DFT results

formula; space group; method; resistivity times mean free path, ρλ (along c) [10⁻¹⁶ Ω m²]
SrCo2GeP; I4mm, no. 107; r2SCAN meta-GGA; 28.45